Computed values

We ran HSE06 on a random alloy of CuIn0.75Ga0.25Se2 in I-42d and found that its theoretical band gap is 0.9 eV. In the lab, undoped CuIn0.75Ga0.25Se2 (alloy, chalcopyrite, I-42d) shows a band gap of 1.13 eV. We ran r2SCAN on ruthenarsenite (ruthenium arsenide) and found that its theoretical band gap is 0.0 eV. When a random alloy of Ca0.25Sr0.75SnO3 in Pnma is calculated with HSE06, the theoretical band gap is 3.7 eV. When a substitutionally disordered alloy of HfS$_{1.481}$Te$_{0.519}$ in P-3m1 is calculated with HSE06, the theoretical band gap is 1.0 eV. We ran r2SCAN+rVV10 on Pt$_{2}$CrS$_{6}$ in C2/m and found that its theoretical band gap is 0.0 eV. When CoRh2O4 in Fd-3m is calculated with r2SCAN+U, the theoretical band gap is 1.3 eV. When AlSb$_{2}$S$_{4}$Br in C2/m is calculated with r2SCAN+rVV10, the theoretical band gap is 1.6 eV. When a substitutionally disordered alloy of Lu$_{1.5}$Bi$_{0.5}$Sn$_{2}$O$_{7}$ in Fd-3m is calculated with HSE06, the theoretical band gap is 4.5 eV. When a substitutionally disordered alloy of Y$_{0.5}$Dy$_{1.5}$O$_{3}$ in Ia-3 is calculated with HSE06 (remark: 4f levels left out), the theoretical band gap is 5.5 eV. When a substitutionally disordered alloy of Ca$_{0.625}$Sr$_{0.375}$V$_{4}$O$_{9}$ in P4/n is calculated with HSE06, the theoretical band gap is 4.0 eV. We ran HSE06 on a substitutionally disordered alloy of BaSi$_{0.375}$Ge$_{0.625}$O$_{3}$ in P2$_{1}$2$_{1}$2$_{1}$ and found that its theoretical band gap is 5.7 eV. When a substitutionally disordered alloy of Sr$_{0.75}$Ba$_{0.25}$WO$_{4}$ in I4$_{1}$/a is calculated with HSE06, the theoretical band gap is 6.1 eV.